Calculated properties

Formula	Space group	System	Theory	Remark	Result
Ge1 O8 Si1 Sn2	Cmmm, #65	neutral tin vacancy, supercell size: 24 atoms	LDA	doubtful: the moment doesn't fit the electron count, so bands are partly filled on this k-mesh	total magnetization of the cell 3.638 Bohr magnetons; maximum spin magnetic moment on a single atom 0.467 Bohr magnetons
Al1 In1 N2	P3m1, #156	neutral indium vacancy, supercell size: 36 atoms	PBEsol	-	total magnetization of the cell 2.997 Bohr magnetons; maximum spin magnetic moment on a single atom 0.444 Bohr magnetons
manganese phosphorus trisulfide	C2/m, #12	neutral manganese vacancy, supercell size: 30 atoms	LDA	-	total magnetization of the cell 3 Bohr magnetons; maximum spin magnetic moment on a single atom 3.990 Bohr magnetons
lithium barium fluoride	Pm-3m, #221	neutral interstitial fluorine, supercell size: 40 atoms	r2SCAN	-	total magnetization of the cell 1 Bohr magnetons; maximum spin magnetic moment on a single atom 0.444 Bohr magnetons
Hf2ZrSnO8	Pmmm	neutral Hf vacancy (site 2 of 2), 24-atom cell	r2SCAN+rVV10	-	total magnetization of the cell 4 Bohr magnetons; maximum spin magnetic moment on a single atom 0.649 Bohr magnetons
Cd4 Se1 Te3	P-43m, #215	neutral interstitial cadmium, supercell size: 32 atoms	HSE06	doubtful	total magnetization of the cell 0.000 Bohr magnetons
C6 Si5 Sn1	P3m1, #156	boron atom occupying a carbon lattice site (site 2 of 6), substituted fraction x = 1/24	PBE	doubtful	total magnetization of the cell 0.248 Bohr magnetons; maximum spin magnetic moment on a single atom 0.047 Bohr magnetons
C5 Si4 Sn1	R3m, #160	neutral carbon vacancy (site 4 of 5), supercell size: 40 atoms	PBE+D3	doubtful: the moment doesn't fit the electron count, so bands are partly filled on this k-mesh	total magnetization of the cell 1.124 Bohr magnetons; maximum spin magnetic moment on a single atom 0.368 Bohr magnetons